First-principles data

We ran PBEsol+D3(BJ) on a sheet of LiNH2O3 [P21/c] (2 layers) and found that its ionization potential (IP) is 5.6 eV. When a sheet of Sn2Ge2TeSe7 is calculated with HSE06 (remark: doubtful), the ionization potential (IP) is 6.1 eV. When In2Ga3P5(100) surface [Imm2] (film 4.0 angstroms in thickness) is calculated with PBE0@PBE, the ionization potential (IP) is 6.4 eV. We ran PBEsol on the (11-20) surface of Ga3As2Sb [P3m1] (6.2 Å film) and found that its ionization potential (IP) is 4.9 eV. We ran PBEsol on a (100)-oriented slab of magnesium metasilicate (MgSiO3) (ca. 12 Å thick, in the ordered crystal's own setting, outermost O sites occupied by S) and found that its ionization potential (IP) is 5.9 eV. When ilmenite nickel titanate(0001) surface (film 9.0 angstroms in thickness) is calculated with r2SCAN (remark: not the ground state), the ionization potential (IP) is 7.7 eV. When an atomically thin sheet of BiSbTe3 is calculated with PBE+D3(BJ), the ionization potential (IP) is 5.1 eV. We ran PBE+D3(BJ)+U on an atomically thin sheet of ZnSn3O4 [I4mm] (layer count 2) (remark: doubtful) and found that its ionization potential (IP) is 5.1 eV.